First-principles data

methylated amorphous SiO2 (a model of SiOCH), with 2.8 Si-CH3 and 1.4 OH per nm², reaction O-H* + Ru(EtCp)(NC4H4) → O-Ru(EtCp)* + pyrrole (Ru(EtCp)(NC4H4) = (ethylcyclopentadienyl)(pyrrolyl)ruthenium), 1.45 nm² cell by optB88-vdW//r2SCAN+rVV10 (remark: r2SCAN+rVV10 missed its lab check on barriers; one patch of a glass that a learned potential made; the slab may have a lower form) -> activation barrier relative to the adsorbed state 1.10 eV, apparent activation energy relative to the separated reactants -0.17 eV
clean (100) surface of TiN, reaction Ru(tmm)(CO)3 → Ru(tmm)(CO)2* + CO* (Ru(tmm)(CO)3 = tricarbonyl(trimethylenemethane)ruthenium) at a full inhibitor layer of 1-hexyne (bound by BuCCH → C6H9* + ½ H2; 5.6 per nm²), in-plane cell area 1.78 nm² by r2SCAN+rVV10 (remark: not checked against measurements; a higher saddle may lie on the way; a spectator ligand has slipped on or left its metal; an unconfirmed saddle; its electronic state is in doubt; the inhibitors move aside, over an unknown barrier) -> activation barrier relative to the adsorbed state 2.55 eV
Mo(110) with its terrace covered by 3.6 Cl per nm², etch step *MoCl + *Cl → MoCl2(g) (the Mo is an adatom, and takes Cl from the terrace), 1.12 nm² slab cell by r2SCAN+rVV10 (remark: not checked against measurements; a lower path may exist) -> activation energy barrier 0.85 eV, backward barrier from the adsorbed product state 0.68 eV
otherwise H-covered Si(001)-2×1, reaction CH3* + H* → CH4(g) (recombinative desorption) at neighbouring atoms of two dimers in one row (Si-CH3 and Ge-H), 2.36 nm² cell by HSE06-D3(BJ)//r2SCAN+rVV10 with a ωB97M-V cluster correction (remark: r2SCAN+rVV10 missed its lab check on barriers; a state with two lone dangling bonds may have a lower, spin-polarized form) -> barrier height 3.09 eV
amorphous Si3N4 with 4.3 NH2 and 4.3 NH per nm², reaction N-H* + HfCp2Me2 → N-Hf(C5H5)Me2* + CpH (HfCp2Me2 = bis(cyclopentadienyl)dimethylhafnium), 1.16 nm² cell by rev-vdW-DF2//r2SCAN+rVV10 (remark: r2SCAN+rVV10 missed its lab check on barriers; an approximate top, which may be no true saddle; its edge-sharing tetrahedra may be unusually reactive; one patch of a glass that a learned potential made; the slab has a lower form) -> activation barrier relative to the adsorbed state 1.99 eV, apparent activation energy relative to the separated reactants 1.26 eV
otherwise H-terminated Ge(110), reaction Ge2H6(g) → GeH3* + GeH3* (dissociative adsorption) at two bonded surface atoms (bare Ge and bare Ge), in-plane supercell area 1.36 nm² by HSE06-D3(BJ)//r2SCAN+rVV10 (remark: r2SCAN+rVV10 missed its lab check on barriers) -> E_a from the adsorbed state 0.79 eV, TS energy vs. separated reactants 0.17 eV, overall activation energy, largest rise from any state to a later one 0.79 eV
amorphous HfO2 with 6.7 OH per nm², reaction BuCCH → C6H9* + H* (by C-H scission; BuCCH = 1-hexyne), 1.19 nm² cell by r2SCAN+rVV10 (remark: this method missed its lab check on barriers; one patch of a glass that a learned potential made) -> activation barrier relative to the adsorbed state 1.02 eV, apparent activation energy relative to the separated reactants 0.02 eV
Si(100)-(2×1), with one H on each dimer atom, etch step (*O)2(*SiH)SiF + HF(g) → (*O)2SiF2 + *SiH2 (HF breaking the Si-Si dimer bond; O inserted in two of its back bonds), 1.18 nm² cell by RPBE//r2SCAN+rVV10 (remark: r2SCAN+rVV10 missed its lab check on barriers) -> E_a from the adsorbed state 1.67 eV, E_TS relative to the separated reactants 1.63 eV, reverse reaction barrier 3.06 eV
hydroxylated monoclinic ZrO2(-111), with 4.5 bridging OH per nm², reaction O-H* + MoO2Br2 → O-MoO2Br* + HBr, 1.33 nm² cell by rev-vdW-DF2//r2SCAN+rVV10 (remark: r2SCAN+rVV10 missed its lab check on barriers; includes a rearrangement of the surface; the adsorbed molecule has a nearly broken bond) -> activation barrier relative to the adsorbed state 0.49 eV
otherwise clean Si(001)-2×1 with one As atom occupying the closest equivalent top site that is not bonded to the site, reaction Cl* + H* → HCl(g) (recombinative desorption) at neighbouring atoms of two dimers in one row (Si-Cl and Si-H), in-plane supercell area 2.36 nm² by rev-vdW-DF2//r2SCAN+rVV10 (remark: r2SCAN+rVV10 missed its lab check on barriers; a lower path may exist; no saddle was found) -> barrier height 2.44 eV
Cu(100), with half a layer of Cl in fourfold hollows (c(2×2)), reaction SiMe3(NMe2) → C5H14NSi* + H* (by C-H scission, with the H going to the surface's Cl; SiMe3(NMe2) = (dimethylamino)trimethylsilane), in-plane cell area 1.01 nm² by optB88-vdW//r2SCAN+rVV10 (remark: r2SCAN+rVV10 missed its lab check on barriers) -> activation barrier relative to the adsorbed state 1.89 eV, apparent activation energy relative to the separated reactants 1.13 eV
bare AlN(10-10), etch step *AlBr + HBr(g) → *AlBr-Br + H (on 1 N) (HBr splitting its H-Br bond; once the site has reacted with 1 HBr), 0.93 nm² cell by r2SCAN+rVV10 (remark: not checked against measurements; a barrierless path may exist) -> activation barrier (from an intermediate) 0.23 eV, E_TS (relative to separated reactants) -0.75 eV
hydroxylated wurtzite ZnO(10-10), with 3.0 terminal OH, 3.0 bridging OH and 3.0 H2O per nm², reaction O-H* + TiCl4 → O-TiCl3* + HCl (first ligand exchange), in-plane supercell area 1.34 nm² by rev-vdW-DF2//r2SCAN+rVV10 (remark: r2SCAN+rVV10 missed its lab check on barriers; a lower path may exist; other bonds change too) -> E_a from the adsorbed state 0.81 eV, TS energy vs. separated reactants -0.36 eV, backward barrier from the adsorbed products 0.68 eV, overall barrier height, largest energy difference between any state and a later, higher one, counting desorption 0.81 eV
H-covered 4H-SiC(0001) with bilayer steps, apart from the reacting sites, reaction NH3(g) → NH2* + H* (dissociative adsorption) at two neighbouring atoms of a step's edge (bare C and bare C), in-plane supercell area 2.62 nm² by rev-vdW-DF2//r2SCAN+rVV10 (remark: r2SCAN+rVV10 missed its lab check on barriers; a spin crossing wasn't calculated) -> E_a from the adsorbed state 0.18 eV, TS energy vs. separated reactants -1.15 eV, E_a,rev 1.72 eV
hydroxylated α-Al2O3(0001) with 15.3 bridging OH/nm², reaction O-H* + O-SiCl3* → (O)2SiCl2* + HCl (later ligand exchange; following O-H* + SiCl4 → O-SiCl3* + HCl; the grafted Si is bonded to one O of the surface), in-plane supercell area 1.37 nm² by HSE06-D3(BJ)//r2SCAN+rVV10 (remark: r2SCAN+rVV10 missed its lab check on barriers) -> barrier height 0.61 eV, backward barrier from the adsorbed products 0.30 eV, overall barrier height, largest energy difference between any state and a later, higher one, counting desorption 0.84 eV
clean Pt(111), reaction Ru(PhEt)(Et-chd) → C16H21Ru* + H* (by C-H scission; Ru(PhEt)(Et-chd) = (1-ethyl-1,4-cyclohexadiene)(ethylbenzene)ruthenium), in-plane cell area 1.07 nm² by r2SCAN+rVV10 (remark: this method missed its lab check on barriers; crowded by its periodic images; its electronic state is in doubt; the adsorbed molecule has a nearly broken bond) -> activation barrier relative to the adsorbed state 0.81 eV
bare GaAs(110), etch step (*AsF)(*F)GaF2 → the surface without it + GaF3(g) (GaF3 leaving; once the site has reacted with 3 F2), 1.35 nm² cell by ωB97M-V//r2SCAN+rVV10 (remark: not checked against measurements; the products lie above the transition state; the saddle covers only part of the step) -> activation energy barrier 0.34 eV, maximum energy climb along the path through desorption, from any state to a later one 1.45 eV
clean Ir(111), reaction MoF6 → MoF5* + F* (dissociative adsorption), in-plane supercell area 1.02 nm² by rev-vdW-DF2//r2SCAN+rVV10 (remark: r2SCAN+rVV10 missed its lab check on barriers; a lower path may exist; other bonds change too) -> E_a from the adsorbed state 0.40 eV, TS energy vs. separated reactants -0.05 eV, E_a,rev 0.10 eV, overall activation energy, largest rise from any state to a later one 0.40 eV
Ru(0001)-(2×2)-O (0.25 ML, hcp sites), reaction aniline → NHPh* + H* (by N-H scission, on the surface's metal atoms), in-plane cell area 1.01 nm² by RPBE//r2SCAN+rVV10 (remark: r2SCAN+rVV10 missed its lab check on barriers) -> activation barrier relative to the adsorbed state 1.47 eV, apparent activation energy relative to the separated reactants 1.17 eV
amorphous Ta2O5 with 4.7 OH per nm², reaction O-H* + MoOF4 → O-MoF4(OH)*, 1.27 nm² cell by rev-vdW-DF2//r2SCAN+rVV10 (remark: r2SCAN+rVV10 missed its lab check on barriers; a lower path may exist; a proton moves first, over the path's highest saddle; includes a surface proton's move; one patch of a glass that a learned potential made; other bonds change too; the slab has a lower form) -> activation barrier relative to the adsorbed state 0.31 eV
adsorbate-free Ge(001)-(2×1), reaction Si2H6(g) → Si2H5* + H* (dissociative adsorption; Si2H5 goes to the Sn atom and H to the Ge atom) at neighbouring atoms of two dimers in one row (bare Ge and bare Sn), in-plane supercell area 2.56 nm² by RPBE//r2SCAN+rVV10 (remark: r2SCAN+rVV10 missed its lab check on barriers) -> E_a from the adsorbed state 0.55 eV, TS energy vs. separated reactants 0.96 eV, E_a,rev 1.17 eV, overall activation energy, largest rise from any state to a later one 0.96 eV
clean anatase TiO2(101), etch step *OH + *OH → *O + H2O(g) (H2O forming from OH and a neighbouring OH; once the site has reacted with 2 HF), 1.16 nm² slab cell by ωB97M-V//r2SCAN+rVV10 (remark: not checked against measurements; the initial surface may have a lower form) -> activation energy barrier 0.82 eV, backward barrier from the adsorbed product state 0.42 eV
model native oxide of Mo: a-MoO3, 4.1 OH nm⁻², reaction O-H* + MoCl5 → O-MoCl4* + HCl (with that O pulled off the surface), in-plane cell area 1.46 nm² by HSE06-D3(BJ)//r2SCAN+rVV10 (remark: r2SCAN+rVV10 missed its lab check on barriers; from a constrained structure, not a true saddle; one patch of a glass that a learned potential made) -> activation barrier relative to the adsorbed state 0.83 eV, apparent activation energy relative to the separated reactants -0.12 eV